## EtCp-covered Ir(111), 1.03 nm² surface supercell
r²SCAN+rVV10//rev-vdW-DF2 results
remark: not checked against measurements
integral formation energy per adsorbate at 1.0 nm⁻², CH₄(g)/H₂(g) references: 5.16 eV
integral formation energy per adsorbate at 1.9 nm⁻², CH₄(g)/H₂(g) references: 5.38 eV
integral formation energy per adsorbate at 2.9 nm⁻², CH₄(g)/H₂(g) references: 5.69 eV

## baddeleyite-type hafnium oxide, substitutional phosphorus impurity at the hafnium site, charge state +1, P relaxed off-center
DFT-r2SCAN results
P off-centering distance d_off: 0.66 angstrom

## W(110) with 5.3 Cl/nm² on the terrace, etch step *WOCl + *Cl → WOCl2(g) (the W is an adatom, and takes Cl from the terrace), surface unit cell of 1.13 nm²
r²SCAN+rVV10 results
remark: not checked against measurements
activation energy: 0.98 eV
backward barrier from the adsorbed product state: 0.30 eV

## dissociative attachment process e + SiF₂ClBr → Br⁻ + SiF₂Cl in the gas phase
CCSD(T)//ωB97X-D3(BJ) results
remark: not checked against measurements
thermochemical reaction threshold ΔE(0 K): 0.89 eV

## antipolar orthorhombic (Pbca) HfO2 with Si on 12.5% of the cation sites, with the dopants clustered on neighbouring sites, stress-free, Hf28Si4O64 cell
DFT (LDA) results
remark: not checked against measurements
computed band gap Eg (counting any defect levels): 3.67 eV

## aqueous cleavage of the Si-Cl bond of Si(SiH3)3-Cl (a cluster model of silicon after a halogen's etch) by HO2⁻ (keeping its O-O bond), associative attack at 1 molar etchant, with 3 more water molecules included explicitly
ωB97M-V/SMD//B3LYP-D4 results
remark: this method missed its lab check; rough, as its top isn't a saddle
in vacuo electronic energy contribution to the free energy of activation at 25 °C: -94.2 kJ/mol
contribution of implicit solvation to the free energy of activation at 25 °C: 74.7 kJ/mol
zero-point correction to the Gibbs free energy barrier at 25 °C: 4.2 kJ/mol
ΔH‡_thermal (25 °C, excl. ZPE): -0.2 kJ/mol
ΔG‡ − ΔH‡ at 25 °C (entropic term, −TΔS‡): 54.0 kJ/mol

## gas-phase reaction AsH3 + HF → AsH2F + H2
r²SCAN-D4//PBE0-D3(BJ) results
heat of reaction at 298 K (ΔH, negative if exothermic): 19.3 kJ/mol

## Co/Si-terminated CoSi(100) with one Co atom 0.9 Å below the surface replaced by Ga, gallium relaxes away from the ideal site
rev-vdW-DF2 results
height of the gallium atom over the uppermost atoms of the pristine surface: 0.85 angstrom
off-site relaxation distance of gallium: 1.73 angstrom
distance between Ga and the closest Si atom: 2.48 angstrom
distance between Ga and the closest Co atom: 2.54 angstrom
net charge on gallium (Bader partitioning): 0.24 e
maximum host-atom displacement: 0.21 angstrom